DFT results

Crystal & Functional & Remark & Result \\
\hline
MgH$_{2}$(110) (P4$_{2}$/mnm) covered by LiF(100) (Fm-3m) & r²SCAN+rVV10 with HSE06 band edges & - & ΔE$_{v}$ (film relative to the substrate) -4.03 eV; ΔE$_{c}$ (film relative to the substrate) 2.94 eV \\
film of In(001) (I4/mmm) on Ag$_{2}$SiS$_{3}$(001) (P2$_{1}$/c) & r²SCAN+rVV10 & this method failed a lab check: work of separation & work of separation (WoS) 0.613 J/m² \\